Crystal	Symmetry	Theory	Remark	Enthalpy of formation [eV/atom]
CaGe3V	No. 194	GAM	doubtful: it includes the strain energy of another functional's geometry	-0.1
CdRaSb2Sr	No. 36	SCAN+rVV10	doubtful: it includes the strain energy of another functional's geometry	-1.0